Simulation summary

| compound | space group | functional | ε′(633 nm) | imaginary permittivity ε″ at 633 nm |
|---|---|---|---|---|
| Ca₆Zn₅Sn | Immm, #71 | r²SCAN | -4.8 | 12 |
| Ti₂CN | R3̄m, #166 | r²SCAN | 3.2 | 6.1 |
| YNi4Zn8 | I4/mmm | r²SCAN | -2.4 | 17 |
| MoNi₆Zn | P4/mmm, #123 | r²SCAN | -10 | 39 |
| NbWMo₂ | P4/mmm, #123 | r²SCAN | -2.8 | 24 |
| Hf₄AlGeN₂ | P6̄m2, #187 | r²SCAN | 0.18 | 17 |
| Rh₂AuSn | Fm3̄m, #225 | r²SCAN | -5.1 | 19 |
| MgNiRhZn | F-43m | r²SCAN | -6.1 | 19 |
| Ti₈AgZn₃ | P4/mmm, #123 | r²SCAN | 0.60 | 33 |
| Sc₃CuZn₂ | Cmmm, #65 | r²SCAN | 1.1 | 13 |
| Mn₂RuGe | F4̄3m, #216 | r²SCAN | 7.6 | 25 |
| LaCu₉Si₄ | I4/mcm, #140 | r²SCAN | 1.7 | 30 |
| WPt4Cu | C2/m | r²SCAN | -5.6 | 26 |
| CaYIn₂Te₄ | P2/m, #10 | r2SCAN+rVV10 | 12 | 5.2 |
| HfTa₄B₆ | Cmmm, #65 | r²SCAN | 0.40 | 21 |
| InSn₃ | I4/mmm, #139 | r²SCAN | -36 | 36 |
| Sb₂Se | P2/m, #10 | r2SCAN+rVV10 | -21 | 19 |
| Y₂CuAu₄Ga₃ | P4̄m2, #115 | r²SCAN | -10 | 10 |
| AcRhSbO | P4/nmm | r²SCAN | 9.8 | 13 |
| YPd | Cmcm | r²SCAN | -2.9 | 15 |
| TiCr₂B₄ | Immm, #71 | r²SCAN | -0.54 | 21 |
| alpha-VIr | Cmmm, #65 | r²SCAN | 19 | 44 |
| Y₂PdZn | P4/mmm, #123 | r²SCAN | -2.6 | 9.1 |
| Cu2IrIn | P4/mmm | r²SCAN | -3.9 | 16 |